Calculations on a KNbO3(001) thin-film capacitor (polar tetragonal P4mm phase) with TiN(001) electrodes at zero bias (short circuit) (17 cation planes thick, ending in KO, rock-salt TiN strained to fit the film, abrupt single-domain model, polarity named as it started, at the interface that the polarization points away from) with r²SCAN+rVV10 (remark: not checked against measurements; the electrode is strained by up to 6.0%; the film lost most of its polarization as it relaxed) yield an interface distance d from the film's terminal cations to the electrode's first atomic layer of 2.67 angstrom, a rumpling of the electrode's first atomic plane of 0.89 angstrom, an electrode Bader charge (half nearest the interface) of 3.03 e/nm², a mean QTAIM charge of the outermost O atoms in the film of -1.21 e and a furthest extent of the film's oxygen beyond its last cation layer towards the electrode of 0.38 angstrom.
With r²SCAN+rVV10, we obtain for the Pt(001)/w-Al0.67Sc0.33N(0001)/Pt(001) capacitor in short circuit (8 cation planes thick, ordered alloy with zigzag chains of the rarer cation, fcc Pt strained to fit the film, abrupt single-domain model, at the interface that the polarization points toward) (remark: not checked against measurements; the electrode is strained by up to 5.8%) an interface distance d from the film's terminal cations to the electrode's first atomic layer of 2.18 angstrom, a rumpling of the electrode's first atomic plane of 0.62 angstrom, an electrode Bader charge (half nearest the interface) of -5.55 e/nm², a mean QTAIM charge of the outermost N atoms in the film of -2.13 e and a furthest extent of the film's nitrogen beyond its last cation layer towards the electrode of -0.25 angstrom.
With r²SCAN+rVV10, we obtain for a shorted capacitor of wurtzite Al0.67Sc0.33N (0001) between Ti-ended TiN(111) electrodes (8 cation planes thick, ordered alloy with zigzag chains of the rarer cation, at -2% biaxial strain, rock-salt TiN strained to fit the film, abrupt single-domain model, at the interface that the polarization points toward) (remark: not checked against measurements; the electrode is strained by up to 7.5%) an interface distance d from the film's terminal cations to the electrode's first atomic layer of 2.63 angstrom, a rumpling of the electrode's first atomic plane of 0.21 angstrom, an electrode Bader charge (half nearest the interface) of -0.73 e/nm², a mean QTAIM charge of the outermost N atoms in the film of -2.23 e and a furthest extent of the film's nitrogen beyond its last cation layer towards the electrode of -0.56 angstrom.
With r²SCAN+rVV10, we obtain for a shorted capacitor of wurtzite Al0.67Sc0.33N (0001) between Ta(110) electrodes (8 cation planes thick, ordered alloy with zigzag chains of the rarer cation, bcc Ta strained to fit the film, single domain, at the interface that the polarization points away from) (remark: not checked against measurements; the electrode is strained by up to 5.2%; an interface reacted) an interface distance d from the film's terminal cations to the electrode's first atomic layer of 2.42 angstrom, a rumpling of the electrode's first atomic plane of 0.56 angstrom, an electrode Bader charge (half nearest the interface) of 7.10 e/nm², a mean QTAIM charge of the outermost N atoms in the film of -2.02 e and a furthest extent of the film's nitrogen beyond its last cation layer towards the electrode of 3.46 angstrom.
Calculations on the Nb(110)/w-AlN(0001)/Nb(110) capacitor in short circuit (8 cation planes thick, bcc Nb strained to fit the film, abrupt single-domain model, at the interface that the polarization points away from) with r²SCAN+rVV10 (remark: not checked against measurements) yield an interface distance d from the film's terminal cations to the electrode's first atomic layer of 2.65 angstrom, a rumpling of the electrode's first atomic plane of 0.31 angstrom, an electrode Bader charge (half nearest the interface) of 5.30 e/nm², a mean QTAIM charge of the outermost N atoms in the film of -2.25 e and a furthest extent of the film's nitrogen beyond its last cation layer towards the electrode of 0.72 angstrom.
With r²SCAN+rVV10, we obtain for the Cu(111)/w-GaN(0001)/Cu(111) capacitor in short circuit (8 cation planes thick, fcc Cu strained to fit the film, abrupt single-domain model, at the interface that the polarization points toward) (remark: not checked against measurements) an interface distance d from the film's terminal cations to the electrode's first atomic layer of 2.28 angstrom, a rumpling of the electrode's first atomic plane of 0.31 angstrom, an electrode Bader charge (half nearest the interface) of -1.65 e/nm², a mean QTAIM charge of the outermost N atoms in the film of -1.57 e and a furthest extent of the film's nitrogen beyond its last cation layer towards the electrode of -0.68 angstrom.
Calculations on a KNbO3(001) thin-film capacitor (polar tetragonal P4mm phase) with TiC(001) electrodes at zero bias (short circuit) (17 cation planes thick, ending in KO, rock-salt TiC strained to fit the film, abrupt single-domain model, at the interface that the polarization points toward) with r²SCAN+rVV10 (remark: not checked against measurements; the electrode is strained by up to 8.1%) yield an interface distance d from the film's terminal cations to the electrode's first atomic layer of 2.61 angstrom, a rumpling of the electrode's first atomic plane of 1.02 angstrom, an electrode Bader charge (half nearest the interface) of 1.77 e/nm², a mean QTAIM charge of the outermost O atoms in the film of -1.25 e and a furthest extent of the film's oxygen beyond its last cation layer towards the electrode of 0.14 angstrom.
Calculations on the short-circuited Re(0001)/Pca2_1-HfO2(001)/Re(0001) heterostructure (8 cation planes thick, hcp Re strained to fit the film, abrupt single-domain model, polarization counted from cubic fluorite, at the interface that the polarization points toward) with r²SCAN+rVV10 (remark: not checked against measurements; the electrode is strained by up to 5.3%) yield an interface distance d from the film's terminal cations to the electrode's first atomic layer of 2.54 angstrom, a rumpling of the electrode's first atomic plane of 0.08 angstrom, an electrode Bader charge (half nearest the interface) of -1.23 e/nm², a mean QTAIM charge of the outermost O atoms in the film of -1.23 e and a furthest extent of the film's oxygen beyond its last cation layer towards the electrode of 0.36 angstrom.
With r²SCAN+rVV10, we obtain for a short-circuited Al(001)/BaTiO3(001)/Al(001) capacitor with a tetragonal P4mm film (16 cation planes thick, ending in TiO2 below and BaO above, fcc Al strained to fit the film, abrupt single-domain model, polarized toward the top interface, polarity named as it started, at the interface that the polarization points away from) (remark: not checked against measurements; the film lost most of its polarization as it relaxed; an electrode reconstructed) an interface distance d from the film's terminal cations to the electrode's first atomic layer of 2.11 angstrom, a rumpling of the electrode's first atomic plane of 0.00 angstrom, an electrode Bader charge (half nearest the interface) of 6.26 e/nm², a mean QTAIM charge of the outermost O atoms in the film of -1.47 e and a furthest extent of the film's oxygen beyond its last cation layer towards the electrode of 0.23 angstrom.
With r²SCAN+rVV10, we obtain for a shorted capacitor of polar (Pca21) Hf0.5Zr0.5O2 (001) between Ta-ended TaC(111) electrodes (8 cation planes thick, ordered alloy, rock-salt TaC strained to fit the film, abrupt single-domain model, polarization counted from cubic fluorite, at the interface that the polarization points toward) (remark: not checked against measurements) an interface distance d from the film's terminal cations to the electrode's first atomic layer of 2.63 angstrom, a rumpling of the electrode's first atomic plane of 0.16 angstrom, an electrode Bader charge (half nearest the interface) of 1.07 e/nm², a mean QTAIM charge of the outermost O atoms in the film of -1.33 e and a furthest extent of the film's oxygen beyond its last cation layer towards the electrode of 0.92 angstrom.
Calculations on a shorted capacitor of polar (Pca21) Hf0.5Zr0.5O2 (001) between W(110) electrodes (8 cation planes thick, ordered alloy, bcc W strained to fit the film, abrupt single-domain model, polarization counted from cubic fluorite, with 1 O removed for each outermost cation at its top interface, polarized toward the top interface, at the interface that the polarization points away from) with r²SCAN+rVV10 (remark: not checked against measurements) yield an interface distance d from the film's terminal cations to the electrode's first atomic layer of 2.76 angstrom, a rumpling of the electrode's first atomic plane of 0.23 angstrom, an electrode Bader charge (half nearest the interface) of 2.96 e/nm², a mean QTAIM charge of the outermost O atoms in the film of -1.26 e and a furthest extent of the film's oxygen beyond its last cation layer towards the electrode of 1.45 angstrom.
Calculations on a short-circuited SrRuO3/BaTiO3/SrRuO3 (001) capacitor with a tetragonal P4mm film and SrO-terminated electrodes (17 cation planes thick, ending in TiO2, cubic perovskite SrRuO3 strained to fit the film, abrupt single-domain model, with Zr in place of all the outermost cations at its top interface, polarized away from the top interface, at the interface that the polarization points toward) with r²SCAN+rVV10 (remark: not checked against measurements) yield an interface distance d from the film's terminal cations to the electrode's first atomic layer of 1.88 angstrom, a rumpling of the electrode's first atomic plane of 0.10 angstrom, an electrode Bader charge (half nearest the interface) of 0.80 e/nm², a mean QTAIM charge of the outermost O atoms in the film of -1.31 e and a furthest extent of the film's oxygen beyond its last cation layer towards the electrode of -0.07 angstrom.